crystal; symmetry; case; theory; remark; result
V4Co3Ru; Im-3m; -; HSEsol; -; V/N 12.2 Å³ per atom
ZrIrPdAl; F-43m, no. 216; -; OFR2; -; formation energy -0.87 eV/atom
TiMoN(100) surface; P4/nmm, no. 129; 4.6-Å-thick slab; PET-MAD-S 1.6 (machine-learned potential); -; surface formation energy 3.26 J/m^2
Rh3Pt(100) surface; I4/mmm, no. 139; 7.6-Å-thick slab; PET-MAD-S 1.6 (machine-learned potential); -; surface formation energy 2.52 J/m^2
Ti3RuCu2; P4/mmm; neutral Ti vacancy (next to 4 Cu and 4 Ru), 24-atom cell, from the pure elements; N12; doubtful: it includes the strain energy of another functional's geometry; energy of formation 2.50 eV
Ca4Ag4Te4I3Cl; Cm, no. 8; -; SevenNet-l3i5+D3(BJ) (machine-learned potential); -; V/N 30.4 Å³ per atom
RhPtGe; F-43m; neutral Pt vacancy, 24-atom cell; r2SCAN; -; "average outward breathing displacement of the defect's nearest neighbours -0.059 Å; largest displacement magnitude among host-lattice atoms 0.059 Å"
Ge5Si9C2; Pmm2, no. 25; neutral Cu at an interstitial site, calculated in a cell of 32 atoms; r2SCAN; -; density of electronic states g(E) within roughly 0.4 eV on either side of the Fermi level 0.112 states/eV per atom
Zr4Ta2NiGe2; Amm2, no. 38; -; PET-OMat-S (machine-learned potential); -; bulk modulus 140 GPa
CaMg2Cu4(101) surface; I4/mcm, no. 140; 11.1-Å-thick slab; HISS; -; work function 3.59 eV
BeZn2Te3(11-20) surface; P3m1, no. 156; 4.2-Å-thick slab; PBEsol; -; calculated minimum direct band gap 2.492 eV
Cd8Se3Te5; Cm, no. 8; neutral Cd-site vacancy (site 4 of 5), 32-atom supercell, elemental reference states; PBEsol+D3; doubtful: it includes the strain energy of another functional's geometry; energy of formation 2.80 eV